According to r2SCAN+rVV10, ThAs in Fm-3m has a magnetization M of 0.0 μB/atom.

At the DFT-r2SCAN level, LiGaGe-type lithium zinc antimonide shows a calculated band gap of 0.8 eV.

At the DFT-r2SCAN level, tetragonal FeTa4Ge in P4/mcc, No. 124 shows a max. atomic moment of 1.46 μ_B, a magnetization of 0.00 T, an absolute value of the spin polarization at E_F of 0.0 % and an energy change from FM to the most stable non-FM ordering of -16 meV per magnetic atom.

According to PET-OMat, quasi-harmonic to first order (on a structure that the potential relaxed and DFT didn't), cubic Hg2MgCe in Fm-3m, No. 225 has a mean linear thermal expansivity at 300 K calculated with a machine-learned force field (MLFF) of 22.6 10⁻⁶/K, a mean Grüneisen constant at 300 K using a machine-learned force field of 1.89, an a-axis CTE at 300 K (MLIP) of 22.6 10⁻⁶/K, a b-axis CTE at 300 K (ML potential) of 22.6 10⁻⁶/K and an α_c (300 K, MLIP) of 22.6 10⁻⁶/K.

At the DFT-r2SCAN level, cubic AlBeB in F-43m, No. 216 shows a mass density of 2.56 g/cm³, a formation energy with respect to competing phases of -31 meV atom⁻¹, a cohesive energy per atom of 4.61 eV per atom and a N(E_F) of 0.01 per eV per atom.

At the DFT-PBEsol level, Ni3Sn-type Rh3Mo shows an electrical resistivity of a square nanowire 8 nm wide at 300 K of 24.4 μΩ-cm.

According to DFT-r2SCAN, trigonal CdAgNaSe2 in P3m1, No. 156 has a magnetization M of 0.0 μB/atom.

At the DD-r2SCANH with spin-orbit coupling level, α-cesium lead bromide shows a calculated band gap of 1.6 eV.